Calculated properties

HSE06 (partly with r²SCAN force constants) + T-matrix and Boltzmann transport gives As on In's site in bixbyite In2O3 (Ia-3) (S6-symmetric In site, charge +2, no free-carrier scattering) (remark: the same calculation in r2SCAN missed its lab check on dopants that give free carriers; the defect's scattering is probably a little low) a lattice thermal conductivity at 300 K (1e17 defects/cm³) of 12.8 W/(m K), a lattice thermal conductivity at 300 K (1e18 defects/cm³) of 12.7 W/(m K), a lattice thermal conductivity at 300 K (1e19 defects/cm³) of 12.6 W/(m K), a lattice thermal conductivity at 300 K (1e20 defects/cm³) of 11.8 W/(m K) and a lattice thermal conductivity at 300 K (1e21 defects/cm³) of 8.58 W/(m K).
HSE06 (partly with r²SCAN force constants) + T-matrix and Boltzmann transport predicts that an Au-for-Al substitution in α-aluminum(III) oxide (charge -2, Au relaxed off the site, no free-carrier scattering, 1e20 defects/cm³) (remark: the same calculation in r2SCAN missed its lab check on dopants that give free carriers; the defect's scattering is probably a little low) has a lattice thermal conductivity at 300 K (perpendicular to c) of 22.9 W/(m K) and a lattice thermal conductivity at 300 K (along c) of 24.3 W/(m K).
HSE06 (partly with r²SCAN force constants) + T-matrix and Boltzmann transport predicts that a Ga-for-C substitution in 4H-carborundum (P63mc) (4H polytype, hexagonal (h) C site, charge +1, 2 unpaired electrons, no free-carrier scattering, 1e20 defects/cm³, averaged over directions) (remark: the same calculation in r2SCAN missed its lab check on dopants that give free carriers; leaves out scattering by the defect's spin or reorientation; from a small supercell, whose images affect the defect strongly) has a lattice thermal conductivity at 300 K (with only the defect's mass change) of 218 W/(m K).
r²SCAN + T-matrix and Boltzmann transport predicts that In on Al's site in zinc-blende AlP (F-43m) (neutral) (remark: this method missed its lab check) has a lattice thermal conductivity at 300 K (1e17 defects/cm³) of 105 W/(m K), a lattice thermal conductivity at 300 K (1e18 defects/cm³) of 101 W/(m K), a lattice thermal conductivity at 300 K (1e19 defects/cm³) of 83.4 W/(m K), a lattice thermal conductivity at 300 K (1e20 defects/cm³) of 47.1 W/(m K) and a lattice thermal conductivity at 300 K (1e21 defects/cm³) of 16.1 W/(m K).
PBEsol (partly with r²SCAN force constants) + T-matrix and Boltzmann transport gives As on In's site in ZnInGaO4 (R3m) (ordered model, neutral, 1e20 defects/cm³, averaged over directions) (remark: the same calculation in r2SCAN missed its lab check; the real, disordered material conducts heat much less well) a lattice thermal conductivity at 300 K (free paths limited by boundaries to 20 nm) of 4.79 W/(m K), a lattice thermal conductivity at 300 K (free paths limited by boundaries to 100 nm) of 7.99 W/(m K) and a lattice thermal conductivity at 300 K (free paths limited by boundaries to 1000 nm) of 13.2 W/(m K).
HSE06 (partly with r²SCAN force constants) + T-matrix and Boltzmann transport predicts that a F-for-N substitution in c-boron nitride (charge +1, 1 unpaired electron, no free-carrier scattering, 1e20 defects/cm³) (remark: the same calculation in r2SCAN missed its lab check on dopants that give free carriers; the defect's scattering is probably a little low; leaves out scattering by the defect's spin or reorientation; from a small supercell, whose images affect the defect strongly; rough, as an atom is too loosely held to be harmonic; rough, as its distortion may be an artifact of one k-point) has a lattice thermal conductivity at 300 K (free paths limited by boundaries to 20 nm) of 57.3 W/(m K), a lattice thermal conductivity at 300 K (free paths limited by boundaries to 100 nm) of 140 W/(m K) and a lattice thermal conductivity at 300 K (free paths limited by boundaries to 1000 nm) of 246 W/(m K).
PBEsol (partly with r²SCAN force constants) + T-matrix and Boltzmann transport predicts that B in an interstitial position in wurtzite gallium mononitride (P63mc) (charge +3, no free-carrier scattering, 1e20 defects/cm³, averaged over directions) (remark: the same calculation in r2SCAN missed its lab check on dopants that give free carriers; the defect's scattering is probably a little low; from a small supercell, whose images affect the defect strongly; rough, as an atom is too loosely held to be harmonic; the force constants are rough) has a lattice thermal conductivity at 300 K (with only the defect's force-constant change, as if it had no mass) of 45.2 W/(m K).
r²SCAN + T-matrix and Boltzmann transport gives an Y-for-Mg substitution in periclase (magnesium monoxide) (charge +1, no free-carrier scattering, 1e20 defects/cm³) (remark: this method missed its lab check on dopants that give free carriers; the defect's scattering is probably a little low) a lattice thermal conductivity at 300 K (free paths limited by boundaries to 20 nm) of 16.0 W/(m K), a lattice thermal conductivity at 300 K (free paths limited by boundaries to 100 nm) of 24.2 W/(m K) and a lattice thermal conductivity at 300 K (free paths limited by boundaries to 1000 nm) of 32.0 W/(m K).
PBEsol (partly with r²SCAN force constants) + T-matrix and Boltzmann transport predicts that Er on Si's site in beta-Si3N4 (P63/m) (charge -1, no free-carrier scattering, 1e20 defects/cm³, averaged over directions) (remark: the same calculation in r2SCAN missed its lab check on dopants that give free carriers; the defect's scattering is probably a little low; this method makes the pure crystal's conductivity far too high) has a lattice thermal conductivity at 300 K (with only the defect's force-constant change) of 59.9 W/(m K).
PBEsol (partly with r²SCAN force constants) + T-matrix and Boltzmann transport predicts that a substitutional Zn atom in diamond cubic elemental silicon (charge -2, no free-carrier scattering) (remark: the same calculation in r2SCAN missed its lab check on dopants that give free carriers) has a lattice thermal conductivity at 300 K (1e17 defects/cm³) of 131 W/(m K), a lattice thermal conductivity at 300 K (1e18 defects/cm³) of 128 W/(m K), a lattice thermal conductivity at 300 K (1e19 defects/cm³) of 114 W/(m K), a lattice thermal conductivity at 300 K (1e20 defects/cm³) of 74.9 W/(m K) and a lattice thermal conductivity at 300 K (1e21 defects/cm³) of 32.7 W/(m K).
HSE06 (partly with r²SCAN force constants) + T-matrix and Boltzmann transport gives an Au-for-Ga substitution in zinc-blende gallium monoarsenide (charge -2, no free-carrier scattering, 1e20 defects/cm³) (remark: the same calculation in r2SCAN missed its lab check on dopants that give free carriers; the defect's scattering is probably a little low; from a small supercell, whose images affect the defect strongly) a lattice thermal conductivity at 300 K (with only the defect's force-constant change) of 29.4 W/(m K).
PBEsol (partly with r²SCAN force constants) + T-matrix and Boltzmann transport predicts that Cu on C's site in C (Fd-3m) (charge -1, 2 unpaired electrons, no free-carrier scattering, 1e20 defects/cm³) (remark: the same calculation in r2SCAN missed its lab check on dopants that give free carriers; leaves out scattering by the defect's spin or reorientation; rough, as its spin state depends on the k-points) has a lattice thermal conductivity at 300 K (free paths limited by boundaries to 20 nm) of 60.6 W/(m K), a lattice thermal conductivity at 300 K (free paths limited by boundaries to 100 nm) of 147 W/(m K) and a lattice thermal conductivity at 300 K (free paths limited by boundaries to 1000 nm) of 243 W/(m K).